Calculated properties

formula  method  remark  result
Cmcm LaRh(010) on Fm-3m NaCl(100), fit 2  r2SCAN+rVV10  -  shortest distance across 3.11 Å; interface dipole 0.807 eV
CaTe (100) with a CuS2 (100) overlayer  r2SCAN+rVV10 with HSE06 band edges  this method failed a lab check: a barrier's change between two metals on one substrate  electron barrier 2.04 eV; hole barrier -0.0199 eV
Li3Sb (110)/NaI (100) heterostructure, coincidence cell 2  r2SCAN+rVV10 with HSE06 band edges  -  valence offset (film less substrate) 3.05 eV; conduction offset (film less substrate) -0.389 eV
Pd3Ta on an amorphous HfO2 substrate  DFT (r2SCAN)  a learned potential made the glass; this method failed a lab check: effective work function on HfO₂  effective work function 4.43 eV